formula, symmetry, case, theory, remark, result
CH3OH adsorbed on (10-11)-oriented ε-TaN terminated by nitrogen atoms, -, -, RPBE//rev-vdW-DF2, the same calculation in rev-vdW-DF2 missed its lab check, "adsorption energy E_ads (negative = bound) -0.86 eV; ΔE_form with CH4, H2O and H2 gases as the energy reference 0.43 eV"
atomic F adsorbed on Ni/Si-terminated NiSi(111), -, -, optB88-vdW//rev-vdW-DF2, the same calculation in rev-vdW-DF2 missed its lab check on binding energies, harmonic free energy of adsorption at 10 Pa and 200 °C -4.61 eV; harmonic free energy of adsorption at 10 Pa and 300 °C -4.40 eV; harmonic free energy of adsorption at 10 Pa and 400 °C -4.19 eV
bare a-InGaZnO4, -, "C atom (in C2H5S; bonded to 3 H and C) of reacted EtSH (split into C2H5S (on Zn) and H (on O)), coverage 0.86 per nm²", PBEsol ΔSCF on r²SCAN+rVV10 geometries, "not checked against measurements; one small patch, and a learned potential made the glass; other products may be lower", C 1s core-electron binding energy shift (ΔCEBE) from C bonded to 3 H and C in an isolated EtSH molecule -0.26 eV
symmetric Σ13(431)[-111] tilt boundary in an fcc rhodium bicrystal, -, -, r2SCAN, -, shortest Rh–Rh interatomic distance 2.48 Å
wurtzite beryllia, -, Zr_Be center, r²SCAN with HSE06 band edges, less sure for a partly filled d or f shell; a charge may not be stable; the host's gap may be too narrow, (0/−) CTL above the VBM 8.30 eV; (0/−) CTL below the CBM 1.26 eV; (−/2−) CTL above the VBM 8.50 eV; (−/2−) CTL below the CBM 1.06 eV
single magnesium atom substituted into the titanium lattice 2.2 Å beneath the (0001) face, -, -, BEEF-vdW on rescaled rev-vdW-DF2 geometries, "the same calculation in rev-vdW-DF2 missed its lab check on pure metals; magnetic, but relaxed without spin", Mg_Ti defect formation energy with chemical potentials from solid Mg and solid Ti 0.70 eV
"amorphous mixed oxide of indium, gallium and zinc in the atomic proportions 5:1:3", -, "O atom (bonded to 1 In and 2 Ga; 3.06 Å from the defect) at an O vacancy (charge +2; the missing O was bonded to 2 In, 1 Ga and 1 Zn; nearest metals In at 2.3 Å, In at 2.3 Å, Zn at 2.5 Å, Ga at 2.9 Å and In at 3.3 Å)", HSE06 on r²SCAN geometries, such values missed their lab check; a learned potential made the glass; the structure isn't a minimum in HSE06; includes a lasting rearrangement of the glass, ¹⁷O NMR quadrupolar coupling parameter C_Q 5.30 MHz
CHCHO* → HCO* + CH* on Co(0001), -, -, r²SCAN+rVV10//rev-vdW-DF2, the same calculation in rev-vdW-DF2 missed its lab check, activation energy from the adsorbed reactant 1.06 eV
Si–C bond-breaking reaction between H2O and the organosilicate low-k model compound SiF3-CH3 in the aqueous phase, -, "3 further explicit waters, in pure water, an alternative to the lowest path found, associative path", DLPNO-CCSD(T)/CBS//B3LYP-D4 plus ωB97M-V/SMD solvation, this method missed its lab check, maximum Gibbs energy rise from the reactants or any minimum to a later transition state at 25 °C 166.9 kJ mol⁻¹
1H-AlCaSi, "P-6m2, no. 187", -, RPBE + Boltzmann transport with electron-phonon scattering, the same calculation in r2SCAN missed its lab check on Hall coefficients for a constant mean free path; the phonons aren't converged, "normal Hall coefficient at 295 K (low field along a, negative for n-type conduction) 0.107 ×10⁻¹⁰ m³/C; R_H (ordinary, B → 0, B ∥ c, T = 295 K, negative if electron-like) -3.50 ×10⁻¹⁰ m³/C; direction-averaged initial slope dρ_H/dB of the ordinary Hall resistivity at 295 K (negative if electron-like) -1.10 ×10⁻¹⁰ m³/C; Hall mobility μ_H limited by electron-phonon scattering (T = 295 K, from orientationally averaged quantities) 1.7 cm2/V·s"
the gas-phase ion-pair formation e⁻ + Ni(CO)3(PH3) → Ni(CO)2(PH3)⁻ + CO⁺ + e⁻, -, -, PBE0-D3(BJ)//ωB97X-D3(BJ), not checked against measurements, thermochemical onset at 0 K 14.55 eV
low-cristobalite SiO2 (101) facet terminated by single silanols at 4.9/nm², -, "O atom (in Cl3H2HfO3Sn; bonded to H and Sn; accepting an H bond from O) of the adsorbed product of the step Sn-O-H* + HfCl4 → Sn-O-HfCl3* + HCl (earlier: SnCl4 binds at O-H and loses Cl as HCl, then H2O replaces the grafted group's Cl with OH, releasing HCl (three times)), coverage 0.61 per nm²", PBEsol ΔSCF on r²SCAN+rVV10 geometries, "its lab check passed, but had no case like this; the product may have lower forms", "O 1s binding energy (referenced to the vacuum level of the adsorbate-free surface, calibrated to one measured line) 538.62 eV; O 1s chemical shift referenced to the substrate's own O 1s line 0.68 eV"
unsupported 5-cation-layer (111) slab cleaved from ferroelectric o-HfO2 (Pca21), -, "polar axis c, at -1.5% biaxial strain, bare", r²SCAN+rVV10, not checked against measurements; the k-mesh can miss a band edge, ionization potential of the positively poled surface 4.96 eV; E_vac − E_VBM at the negative polar surface 7.42 eV; EA (positive polar face) 2.12 eV; electron affinity χ of the negatively poled surface 4.57 eV; calculated band gap (counting any surface states) 2.84 eV
abstraction Al(CH3)2Cl(g) + H(g) → Al(CH3)2(g) + HCl(g), -, -, transition-state theory with Eckart tunneling on CCSD(T)//ωB97X-D3(BJ), this method's rates of abstraction were about tenfold off measurements, decadic logarithm of the reaction rate constant in cm³ per molecule per second at 100 °C in the high-pressure limit -21.6; decadic logarithm of the reaction rate constant in cm³ per molecule per second at 200 °C in the high-pressure limit -19.3; decadic logarithm of the reaction rate constant in cm³ per molecule per second at 300 °C in the high-pressure limit -17.8; decadic logarithm of the reaction rate constant in cm³ per molecule per second at 400 °C in the high-pressure limit -16.7
β-Si3N4(0001) surface without terminating groups, -, "etch step CH2F2(g) → CH2F (on 1 N) + F (on 1 Si) (CH2F2 breaking its C-F bond), 1.50 nm² cell", transition-state theory on r²SCAN+rVV10, "not checked against measurements; the surface is metastable, as it has a lower form", "log10 k (k in s⁻¹, reaction from the adsorbed state, 25 °C) 9.3; log10 k (k in s⁻¹, reaction from the adsorbed state, 250 °C) 10.7; log10 k (k in s⁻¹, reaction from the adsorbed state, 600 °C) 11.6"
an isolated pair of neutral Zr and I atoms, -, "lowest electronic state found, relative to the separate atoms", scalar-relativistic CCSD(T), "not checked against measurements; less sure, as one determinant describes the pair poorly", interaction potential at an internuclear distance of 1.3 Å 85.75 eV; interaction potential at an internuclear distance of 2 Å 2.553 eV; interaction potential at an internuclear distance of 2.2 Å -1.213 eV; interaction potential at an internuclear distance of 2.4 Å -2.819 eV
"amorphous mixed oxide of indium, gallium and zinc in the atomic proportions 2:2:1", -, "Ga atom (bonded to 4 O; 2.65 Å from the defect) at interstitial H (charge -1; as H on metal; nearest metals In at 1.9 Å, In at 2.0 Å, Ga at 2.6 Å, Ga at 3.1 Å and In at 3.1 Å)", HSE06 on r²SCAN geometries, such values missed their lab check; a learned potential made the glass; usually not the lowest form at this charge, ⁷¹Ga NMR quadrupolar coupling parameter C_Q -17.3 MHz
magnesium-doped wurtzite ZnO (25% of cation sites) with dopants filling consecutive basal planes in turn, -, "stress-free, Zn36Mg12O48 cell, uniform polarization reversal through the layered hexagonal structure", r²SCAN+rVV10, -, V/N_cation at the transition state 22.52 Å³; c/a at the transition state 1.327; calculated band gap (at the transition state) 1.80 eV
bixbyite indium sesquioxide, -, "Fe_In center, charge 0, spin 5/2, on the In site with 6 O at a mean 2.19 Å, about C2 symmetry, nucleus: Fe with 6 O at 2.02 to 2.16 Å, part of the defect and with the most spin", PBEsol on HSE06 geometries, "transition-metal guests' couplings missed their lab check; the orbital term is left out, and may be large", isotropic hyperfine constant a of iron-57 -16.0 MHz; iron-57 axial hyperfine constant (A∥ − A_iso)/2 -0.07 MHz
an isolated pair of neutral Be and Br atoms, -, "lowest electronic state found, relative to the separate atoms", scalar-relativistic CCSD(T), not checked against measurements, interaction potential at an internuclear distance of 0.35 Å 856.7 eV; interaction potential at an internuclear distance of 0.4 Å 624.1 eV; interaction potential at an internuclear distance of 0.45 Å 456.0 eV; interaction potential at an internuclear distance of 0.5 Å 336.8 eV; interaction potential at an internuclear distance of 0.6 Å 193.4 eV; interaction potential at an internuclear distance of 0.7 Å 119.1 eV
Ruddlesden-Popper form of Ca2SnO4, -, "stress-free, space group Pbca, the ideal Ruddlesden-Popper cell's axes a ≤ b, single domain at 0 K and fixed strain", r²SCAN+rVV10 with PBEsol's Born charges and ε∞, -, min. principal dielectric constant (static) 10.9; second-largest principal static dielectric constant 12.6; ε_static (largest eigenvalue) 13.5
isolated H⁰–Kr⁰ atom pair, -, "lowest electronic state found, relative to the separate atoms", scalar-relativistic MP2, not checked against measurements, interaction potential at an internuclear distance of 1.2 Å 5.002 eV; interaction potential at an internuclear distance of 1.3 Å 3.739 eV; interaction potential at an internuclear distance of 1.4 Å 2.825 eV; interaction potential at an internuclear distance of 1.5 Å 2.147 eV; interaction potential at an internuclear distance of 1.6 Å 1.637 eV; interaction potential at an internuclear distance of 1.8 Å 0.956 eV
Si-substituted rutile TiO2 (1 Si_Ti per 8-f.u. cell), -, "(101) film clamped to the lattice of SnO2, space group P1, the ideal rutile cell's axes, single domain at 0 K and fixed strain", LDA, "the same calculation in r2SCAN+rVV10 missed its lab check; the cell is polar, so this may be a frozen ferroelectric's response; undoped rutile TiO2 comes out much too soft", "secant permittivity along the film normal between ±1 MV/cm 55.6; out-of-plane induced polarization at 1 MV/cm (stiffer sense) 4.81 μC/cm²; stored energy density U (E = 1 MV/cm, out of plane, stiffer polarity) 2.38 J/cm³"
w-ZnS:Ca with Ca at 16.7% of cation sites, -, "stress-free, one quasi-random Zn40Ca8S48 cell", LDA, not checked against measurements, "static relative permittivity ε_r normal to c at constant strain 8.80; static relative permittivity ε_r along c at constant strain 10.14; ordinary component of the high-frequency dielectric tensor, E ⊥ c 5.83; ε_∞ parallel to c 5.94"